monoclinic HfO2, In_{Hf}–Li_{i} center, charge +1, spin 1/2, about C1 symmetry, nucleus: O with 3 Hf at 2.13 to 2.16 Å and 1 O at 2.33 Å, with the most spin by PBEsol on HSE06 geometries -> isotropic ¹⁷O hyperfine coupling a -28.6 MHz, axial ¹⁷O hyperfine coupling b (A∥ = a + 2b) -57.5 MHz, quadrupole coupling eQVzz/h of ¹⁷O -5.65 MHz, net spin on the atom (in its Voronoi cell) 0.373 electrons
α-cristobalite SiO2(101) with 4.9 single silanols per nm², gain peak (mostly the O-H stretch of OH bonded to Si) in the infrared difference spectrum (after less before, reacting groups only, field normal to the surface, 20 cm-1 line width) of the step In-O-H* + HfCl4 → In-O-HfCl3* + HCl (earlier: InMe3 binds at O-H and loses Me as CH4, then H2O replaces the grafted group's Me with OH, releasing CH4 (twice)), 1.6 nm² cell by r2SCAN+rVV10 (remark: not checked against measurements; the product may have lower forms) -> infrared intensity gained (per cell, as that of one line of the same height) 20 km/mol